Computed values

r²SCAN on r²SCAN+rVV10 geometries run on am-SiO2 with a surface OH concentration of 4.1 per nm², surface O atom (bonded to Si, and to Si of the adsorbate; 0.4 Å below the adsorbate-free surface's top heavy atom) beside the adsorbed product of the step O-H* + SiPh(OMe)3 → O-Si(OMe)3* + C6H6, adsorbate coverage of 0.69 per nm² (remark: one small patch, and a learned potential made the glass; the surface is metastable, as it has a lower form; the product may have lower forms) finished: Bader charge of O (ground state) = -1.62 e, Bader charge of O (with the core hole, counting its charge) = -0.89 e